Compound  Space group  Theory  Enthalpy of formation [eV per atom]  experimental value
tetragonal Al₂InAg₂  P4/mbm, tetragonal  DFT-r2SCAN  0.07  -
orthorhombic Fe₂Sr₂O₅  Pbam, orthorhombic  r2SCAN+U  -2.41  Fe2Sr2O5 (Ima2): formation enthalpy = -509.6 kcal/mol (298 K)